First-principles data

formula; space group; system; functional; E_surf [J m⁻²]
yttrium gold silicide (Y5Au2Si2); Cmce; (100) surface plane; r2SCAN; 1.15
Y2IrGa3; Pmc21; (011) surface; r2SCAN+rVV10; 1.41